Calculated properties

- Hf2Fe9Al8 (R-3m): DFT (r2SCAN) incompressibility 125 GPa
- Sc3Rh2PdGa3 (P-62m): DFT (r2SCAN) average Sc Bader charge 1.59 e, average Rh Bader charge -1.60 e, average Pd Bader charge -1.18 e, average Ga Bader charge -0.13 e
- Ba4YPu3O12 (Im-3m): DFT (r2SCAN) ΔHf -3.3 eV per atom
- Sr5In2Ga (Pbam): DFT (r2SCAN) density of electronic states at εF 0.52 per eV per atom
- Sc3Ni8Pt (R3m): r²SCAN+SOC local orbital moment on Pt for spin quantisation along the c axis 0.032 Bohr magnetons, platinum orbital moment m_orb for S ∥ a 0.035 Bohr magnetons
- LaPd2PtSi (I4mm): DFT (r2SCAN) absorptive part of the interband relative permittivity at 0.5 eV 67, absorptive part of the interband relative permittivity at 0.75 eV 44, absorptive part of the interband relative permittivity at 1 eV 35, absorptive part of the interband relative permittivity at 1.25 eV 26, absorptive part of the interband relative permittivity at 1.5 eV 19, absorptive part of the interband relative permittivity at 2 eV 19
- ErPtGe (Pnma): DFT (r2SCAN) CIELAB lightness 72, CIE a* -2, CIE b* 5, C* 5
- C17H13ClFNO3 (P-1): hybrid DFT (HSE06) calculated smallest direct band-gap energy Eg,dir 2.92 eV, calculated Eg (with SOC) 2.89 eV
- C3H10Cl2N2 (P21/c): r²SCAN+rVV10 shifted to the HSE06 gap index of refraction at 589 nm for light polarized 24° from the c-axis 1.62, refractive index along the b axis at 589 nm 1.64, refractive index at 589 nm for light polarized at 14° to a 1.71
- Rb3H6TeO6Cl3 (R-3c): DFT (r2SCAN) me* 0.96 mₑ
- NiCu4Sn (Pmmn): DFT (r2SCAN) ħω_p 6.11 eV, vF,rms 6.63 ×10⁵ m/s, λ × ρ0 9.25 ×10⁻¹⁶ Ω m², ħω_p,min 5.80 eV, largest principal value of ωp 6.54 eV, ρ0λ along the best axis 8.82 ×10⁻¹⁶ Ω m²
- Zr2Rh2Sn (P4/mbm): DFT (r2SCAN) first-neighbor distance r(Zr–Rh) 2.70 Å, first-neighbor distance r(Rh–Sn) 2.95 Å
- Sc3IrPd2 (Cmmm): DFT (r2SCAN) average volume of scandium atoms by Bader partitioning 10.4 Å3, average volume of iridium atoms by Bader partitioning 26.2 Å3, average volume of palladium atoms by Bader partitioning 23.6 Å3
- La4PdPt3 (Pmm2): DFT (r2SCAN) elastic constant C44 32.4 GPa, elastic constant C55 14.8 GPa, elastic constant C66 27.7 GPa
- Ni4PtZn (Cmmm): DFT (r2SCAN) shear elastic modulus 82.6 GPa, elastic modulus 218 GPa, Poisson ratio 0.32, density 11.6 g/cm3, bulk modulus (K) 202 GPa, universal anisotropy index A^U 0.84
- Y2Ti2Ge2N (I4/mmm): DFT (r2SCAN) reflectance (λ = 450 nm) 43 %, reflectance (λ = 550 nm) 48 %, reflectance (λ = 633 nm) 46 %, reflectance (λ = 650 nm) 46 %
- TiNbCu4 (Immm): DFT (r2SCAN) main component Vzz of the EFG tensor at Ti 0.94 ×10²¹ V/m², titanium electric field gradient (EFG) asymmetry parameter 0.03, magnitude of the Ti quadrupole coupling constant 5.60 MHz, highest nuclear quadrupole resonance frequency of titanium 1.20 MHz, main component Vzz of the EFG tensor at Nb 9.57 ×10²¹ V/m², niobium electric field gradient (EFG) asymmetry parameter 0.02
- MnInF5 (Immm): r²SCAN+U shifted to the HSE06 gap n (E ∥ a, λ = 589 nm) 1.47, refractive index along the b axis at 589 nm 1.46, refractive index along the c axis at 589 nm 1.47
- PaSc2Os3 (P-3m1): DFT (r2SCAN) first-neighbor distance r(Sc–Os) 2.77 Å, first-neighbor distance r(Pa–Os) 2.83 Å
- Ba6ZnRu2O12 (C2/m): DFT (r2SCAN) shear elastic modulus 46.5 GPa, elastic modulus 121 GPa, Poisson ratio 0.30, density 6.49 g/cm3, bulk modulus (K) 99.4 GPa, universal anisotropy index A^U 0.12
- YbCoO3 (Pnma): r²SCAN+U me* 25.00 mₑ
- MnSnF6 (R-3): r²SCAN+U B/G ratio 0.81, longitudinal sound velocity 3.25 km/s, speed of sound (transverse waves) 2.22 km/s, Debye sound velocity vD 2.42 km/s, T_Debye 296 K, minimum lattice thermal conductivity 0.72 W/m-K
- Ca6GaSn2 (P-62m): DFT (r2SCAN) elastic constant C11 69.2 GPa, elastic constant C12 19.7 GPa, elastic constant C13 20.2 GPa, elastic constant C33 58.9 GPa, elastic constant C44 29.1 GPa
- La9Bi5O5 (P4/n): r²SCAN+rVV10 average volume of lanthanum atoms by Bader partitioning 23.2 Å3, average volume of bismuth atoms by Bader partitioning 47.9 Å3, average volume of oxygen atoms by Bader partitioning 14.6 Å3